Computed values

According to r²SCAN, CdGeTeO6 (P312) has a formation enthalpy of -1.44 eV atom⁻¹. At the PET-MAD-S 1.6 (machine-learned potential) level, SrTlGaP2 (C2/m) shows a formation enthalpy of -0.66 eV atom⁻¹. At the r2SCAN+D3(BJ) level, Sn2TiSe4S2 (C2/m) shows a formation enthalpy of -0.74 eV atom⁻¹. At the WC level, Au4TeSe5 (I4/m) (remark: doubtful: it includes the strain energy of another functional's geometry) shows a formation enthalpy of 0.02 eV atom⁻¹. At the r²SCAN level, C9Si (R3m) shows a formation enthalpy of 0.29 eV atom⁻¹. At the r²SCAN level, MoNiRu (P-6m2) shows a formation enthalpy of 0.19 eV atom⁻¹. According to GGA-PBEsol, Ru5Ir (P-62m) has a formation enthalpy of -0.04 eV atom⁻¹. At the HSE06 level, TiTaMg2 (P4/mmm) (remark: doubtful) shows a formation enthalpy of 0.27 eV atom⁻¹. At the GGA-PBEsol level, FrBe2BO3F2 (R32) shows a formation enthalpy of -2.84 eV atom⁻¹. At the TM level, MgGe2O5 (Cmcm) (remark: doubtful: the cell isn't fully relaxed) shows a formation enthalpy of -2.02 eV atom⁻¹. At the rVV10 level, Zr2VZn (P4/mmm) shows a formation enthalpy of -0.06 eV atom⁻¹. According to r²SCAN, Ca3AlGaAs4 (C2) has a formation enthalpy of -1.09 eV atom⁻¹.